B2GP-PLYP-D3(BJ)//ωB97X-D3(BJ) gives electron-impact ionization of the gaseous tetrahydrofuran adduct of WOCl4 with loss of neutral THF, giving WOCl4⁺ and 2 electrons (thf: tetrahydrofuran) (remark: not checked against measurements) a thermochemical threshold energy at 0 K of 11.33 eV.

ωB97M-V//ωB97X-D3(BJ) predicts that the gas-phase dissociative ionization e⁻ + NbHEt4 → NbHEt3 + C2H5⁺ + 2 e⁻ (remark: not checked against measurements) has a thermochemical threshold energy at 0 K of 9.85 eV.

CCSD(T)//ωB97X-D3(BJ) predicts that the gas-phase dissociative ionization e⁻ + Zr(NH2)3(NMe2) → Zr(NH2)3 + NMe2⁺ (rearranged) + 2 e⁻ (remark: not checked against measurements) has a thermochemical threshold energy at 0 K of 9.56 eV.

CCSD(T)//ωB97X-D3(BJ) predicts that the gas-phase dissociative ionization e⁻ + Si(CH2SiMe3)Cl3 → SiCl3 + CH2SiMe3⁺ (rearranged) + 2 e⁻ (remark: not checked against measurements) has a thermochemical threshold energy at 0 K of 10.62 eV.

r²SCAN-D4//ωB97X-D3(BJ) gives the gas-phase dissociative electron attachment e⁻ + NbCl5(thf) → NbCl4(thf)⁻ + Cl (thf: tetrahydrofuran) (remark: not checked against measurements) a thermochemical threshold energy at 0 K of 1.17 eV.

r²SCAN-D4//ωB97X-D3(BJ) predicts that the gas-phase ion-pair formation e⁻ + Pt(MeCp)Me2(NH2) → Pt(MeCp)Me(NH2)⁺ + CH3⁻ + e⁻ (remark: not checked against measurements) has a thermochemical threshold energy at 0 K of 7.96 eV.

ωB97M-V//ωB97X-D3(BJ) gives the gas-phase ion-pair formation e⁻ + TeH(OtBu) → TeH⁻ + OtBu⁺ (rearranged) + e⁻ (remark: not checked against measurements) a thermochemical threshold energy at 0 K of 5.89 eV.

r²SCAN-D4//ωB97X-D3(BJ) gives the gas-phase dissociative ionization e⁻ + MnCp(CO)(SMe2) → MnCp(CO) + Me2S⁺ + 2 e⁻ (remark: not checked against measurements) a thermochemical threshold energy at 0 K of 9.44 eV.

CCSD(T)//ωB97X-D3(BJ) gives the gas-phase dissociative ionization e⁻ + GaPhCl2 → GaPhCl⁺ + Cl + 2 e⁻ (remark: not checked against measurements) a thermochemical threshold energy at 0 K of 11.27 eV.

r²SCAN-D4//ωB97X-D3(BJ) predicts that the gas-phase ion-pair formation e⁻ + Si(NMe2)(OH) → Si(OH)⁻ + NMe2⁺ (rearranged) + e⁻ (remark: not checked against measurements) has a thermochemical threshold energy at 0 K of 9.19 eV.

PBE0-D3(BJ)//ωB97X-D3(BJ) predicts that loss of neutral SeH on electron ionization of gaseous SeH(NiPr2) to leave a rearranged NiPr2⁺ cation and 2 free electrons (remark: not checked against measurements) has a thermochemical threshold energy at 0 K of 6.53 eV.

ωB97M-V//ωB97X-D3(BJ) predicts that the gas-phase dissociative electron attachment e⁻ + SeH(NEt2) → Se(NEt2)⁻ + H (remark: not checked against measurements) has a thermochemical threshold energy at 0 K of 1.22 eV.

ωB97M-V//ωB97X-D3(BJ) predicts that the gas-phase ion-pair formation e⁻ + ScCl2(NEt2) → ScCl2⁻ + NEt2⁺ (rearranged) + e⁻ (remark: not checked against measurements; unsure, as CCSD(T) disagrees) has a thermochemical threshold energy at 0 K of 7.34 eV.

CCSD(T)//ωB97X-D3(BJ) gives gas-phase Ru(CO)3⁺ production via e⁻ + Ru(CO)3(PH3) → Ru(CO)3⁺ + PH3 + 2e⁻ (remark: not checked against measurements; a large triples correction) a thermochemical threshold energy at 0 K of 9.13 eV.

ωB97M-V//ωB97X-D3(BJ) predicts that the gas-phase dissociative ionization e⁻ + PhNMe2 → Ph + NMe2⁺ (rearranged) + 2 e⁻ (parent molecule: N,N-dimethylaniline) has a thermochemical threshold energy at 0 K of 9.76 eV.

r²SCAN-D4//ωB97X-D3(BJ) predicts that the gas-phase dissociative ionization e⁻ + Pt(C2Me2)(CO)2 → Pt(C2Me2)(CO) + CO⁺ + 2 e⁻ (C2Me2: 2-butyne) (remark: not checked against measurements) has a thermochemical threshold energy at 0 K of 15.45 eV.

CCSD(T)//ωB97X-D3(BJ) gives the gas-phase dissociative electron attachment e⁻ + RuCpH(CO) → RuCp(CO)⁻ + H (remark: not checked against measurements; some of this molecule's thresholds have a large triples correction) a thermochemical threshold energy at 0 K of 1.77 eV.

CCSD(T)//ωB97X-D3(BJ) gives the gas-phase dissociative electron attachment e⁻ + AlMe2(OtBu) → AlMe2⁻ + OtBu (remark: not checked against measurements) a thermochemical threshold energy at 0 K of 4.21 eV.

PBE0-D3(BJ)//ωB97X-D3(BJ) predicts that the gas-phase dissociative electron attachment e⁻ + CrO2(OiPr)2 → CrO(OiPr)2⁻ + O (remark: not checked against measurements; the double hybrid and the other functionals disagree) has a thermochemical threshold energy at 0 K of 2.54 eV.

PBE0-D3(BJ)//ωB97X-D3(BJ) predicts that the gas-phase dissociative ionization e⁻ + SbMe2(OSiMe3) → SbMe(OSiMe3) + CH3⁺ + 2 e⁻ (remark: not checked against measurements) has a thermochemical threshold energy at 0 K of 12.47 eV.

CCSD(T)//ωB97X-D3(BJ) gives the gas-phase ion-pair formation e⁻ + BCl(NMe2) → BCl⁻ + NMe2⁺ (rearranged) + e⁻ (remark: not checked against measurements) a thermochemical threshold energy at 0 K of 9.43 eV.

CCSD(T)//ωB97X-D3(BJ) gives the EI fragmentation Co(CO)3(NO) + e⁻ → [CO]⁺ + Co(CO)2(NO) + 2e⁻ (gas phase) (remark: not checked against measurements; some of this molecule's thresholds have a large triples correction) a thermochemical threshold energy at 0 K of 15.75 eV.

r²SCAN-D4//ωB97X-D3(BJ) gives the gas-phase dissociative ionization of SbCl3(thf) forming THF⁺ and neutral SbCl3 plus 2 e⁻ (thf: tetrahydrofuran) (remark: not checked against measurements) a thermochemical threshold energy at 0 K of 9.35 eV.

PBE0-D3(BJ)//ωB97X-D3(BJ) predicts that the gas-phase dissociative ionization e⁻ + CrO2(OiPr)2 → CrO(OiPr)2⁺ + O + 2 e⁻ (remark: not checked against measurements; the double hybrid and the other functionals disagree) has a thermochemical threshold energy at 0 K of 12.23 eV.

B2GP-PLYP-D3(BJ)//ωB97X-D3(BJ) predicts that the gas-phase dissociative ionization e⁻ + LaEt3 → LaEt2⁺ + C2H5 + 2 e⁻ (remark: not checked against measurements) has a thermochemical threshold energy at 0 K of 7.33 eV.

PBE0-D3(BJ)//ωB97X-D3(BJ) gives the gas-phase dissociative electron attachment e⁻ + Te(NH2)(NHtBu) → Te(NHtBu)⁻ + NH2 (remark: not checked against measurements) a thermochemical threshold energy at 0 K of 0.67 eV.

B2GP-PLYP-D3(BJ)//ωB97X-D3(BJ) gives the gas-phase dissociative electron attachment e⁻ + PdCpH → PdCp⁻ (rearranged) + H (remark: not checked against measurements) a thermochemical threshold energy at 0 K of 1.04 eV.

ωB97M-V//ωB97X-D3(BJ) predicts that the gas-phase dissociative ionization e⁻ + GeH3(hmds) → GeH3 + hmds⁺ (rearranged) + 2 e⁻ (hmds: bis(trimethylsilyl)amido) (remark: not checked against measurements) has a thermochemical threshold energy at 0 K of 9.34 eV.

ωB97M-V//ωB97X-D3(BJ) gives the Fe(NO)2⁻ + CO⁺ ion-pair channel of gas-phase Fe(CO)(NO)2 under electron impact (remark: not checked against measurements; spin-contaminated) a thermochemical threshold energy at 0 K of 13.31 eV.

PBE0-D3(BJ)//ωB97X-D3(BJ) gives the gas-phase dissociative ionization e⁻ + BMe2(SMe) → BMe2 + SMe⁺ (rearranged) + 2 e⁻ (remark: not checked against measurements) a thermochemical threshold energy at 0 K of 12.47 eV.

CCSD(T)//ωB97X-D3(BJ) predicts that the gas-phase dissociative ionization e⁻ + NMe2Pr → nPr + NMe2⁺ (rearranged) + 2 e⁻ (parent molecule: N,N-dimethylpropylamine) has a thermochemical threshold energy at 0 K of 9.07 eV.

CCSD(T)//ωB97X-D3(BJ) gives the gas-phase dissociative electron attachment e⁻ + AlMe2(OCH2CF3) → AlMe2 + OCH2CF3⁻ (remark: not checked against measurements) a thermochemical threshold energy at 0 K of 2.76 eV.